Computed values

According to r²SCAN, amorphous YAlLaOx (Y:Al:La = 79:16:5) (remark: a learned potential made the glass) has a static dielectric constant of 17.459.
According to r²SCAN, amorphous aluminum lanthanum magnesium oxynitride (Al0.6La0.33Mg0.07O1.047N0.278) (remark: a learned potential made the glass) has a static dielectric constant of 14.732.
At the r²SCAN+rVV10 level, amorphous Ta0.61Ge0.39O2.3 (remark: a learned potential made the glass) shows a harmonic heat capacity (500 K) of 0.408 J/(g K) and a harmonic heat capacity (600 K) of 0.424 J/(g K).
According to r²SCAN+rVV10, amorphous Al58Si28Ca14 oxide (remark: a learned potential made the glass) has a mean Born charge (Al) of 2.69 e, a mean Born charge (Ca) of 2.38 e, a mean Born charge (O) of -1.75 e and a mean Born charge (Si) of 3.10 e.
According to r²SCAN with HSE06's shift, amorphous silicon barium oxynitride (Si0.64Ba0.36O0.447N0.795) (remark: a learned potential made the glass) has a computed Tauc gap of 3.801 eV and a refractive index at 633 nm of 1.920.
According to r²SCAN+rVV10, amorphous Hf0.79Zr0.15Ba0.06Ox (remark: a learned potential made the glass) has a density of 8.55 g/cm³.
At the r²SCAN+rVV10 level, amorphous Si0.56La0.3Ti0.14O1.85 (remark: a learned potential made the glass) shows a harmonic heat capacity (100 K) of 0.213 J/(g K), a harmonic heat capacity (150 K) of 0.315 J/(g K), a harmonic heat capacity (200 K) of 0.395 J/(g K), a harmonic heat capacity (250 K) of 0.459 J/(g K), a harmonic heat capacity (300 K) of 0.511 J/(g K) and a harmonic heat capacity (400 K) of 0.585 J/(g K).
According to r²SCAN with HSE06's shift, amorphous TaNbOx (Ta:Nb = 59:41) (remark: a learned potential made the glass) has a computed Tauc gap of 4.339 eV and a refractive index at 633 nm of 2.114.
According to r²SCAN+rVV10, amorphous indium tin gallium oxide (Sn/(In+Sn+Ga) = 0.39, Ga/(In+Sn+Ga) = 0.22) (remark: a learned potential made the glass) has a density of 6.47 g/cm³.
At the HSE06 level, a silver interstitial in amorphous Si3N4 (mean over sites) (remark: this method failed its lab check in oxides; a learned potential made the glass) shows an effective correlation energy U (charge 0) of -0.64 eV.
According to r²SCAN, amorphous Ta0.64Zr0.2Ti0.16O2.32 (remark: a learned potential made the glass) has a static dielectric constant of 21.668.
According to r²SCAN with HSE06's shift, amorphous Sb0.58Se0.29Te0.13 (remark: a learned potential made the glass; this method failed a lab check: Tauc gap, between like materials) has a computed Tauc gap of 0.556 eV.
At the r²SCAN+rVV10 level, amorphous Hf0.54Ti0.22Ta0.13Zr0.11O2.06 (remark: a learned potential made the glass; this method failed its lab check; its conductivities tend to be low) shows a Allen-Feldman thermal conductivity at 300 K of 0.875 W/(m K) and a thermal diffusivity at 300 K of 0.341 mm²/s.
According to r²SCAN+rVV10, amorphous Se0.62Ge0.38 (remark: a learned potential made the glass; its conductivities tend to be high) has a Cahill-Pohl minimum thermal conductivity at 300 K of 0.31 W/(m K), a Cahill-Pohl minimum thermal conductivity at high temperature of 0.31 W/(m K), a longitudinal speed of sound of 2.51 km/s and a transverse speed of sound of 1.39 km/s.
According to HSE06, a titanium substitutional on aluminum in amorphous lanthanum-aluminum-oxygen (20 at.% La, 20 at.% Al and 60 at.% O) (mean over sites) (remark: this method failed its lab check; a learned potential made the glass) has a transition level above valence band (+1/0) of 3.51 eV, a transition level below conduction band (+1/0) of 1.76 eV, a transition level above valence band (0/-1) of 4.74 eV and a transition level below conduction band (0/-1) of 0.52 eV.
At the r²SCAN+rVV10 level, amorphous In0.77Zn0.13Ge0.1Ox (remark: a learned potential made the glass) shows a harmonic heat capacity (500 K) of 0.440 J/(g K) and a harmonic heat capacity (600 K) of 0.452 J/(g K).